Simulation summary

unpassivated clean GaAs(110) surface, reaction Sb (adatom) + As (top layer) → Sb (top layer) + As (adatom) (incorporation of an adatom), in-plane supercell area 1.35 nm² by r2SCAN+rVV10 (remark: not checked against measurements) → incorporation energy E_inc, negative for favourable incorporation 0.44 eV
clean Si(001)-(2×1) surface, ε_xx = ε_yy = +3.0%, reaction Te (adatom) + Si (top layer) → Te (top layer) + Si (adatom) (incorporation of an adatom), in-plane supercell area 2.51 nm² by RPBE//r2SCAN+rVV10 (remark: not checked against measurements; includes a rearrangement of the surface) → incorporation energy E_inc, negative for favourable incorporation 0.57 eV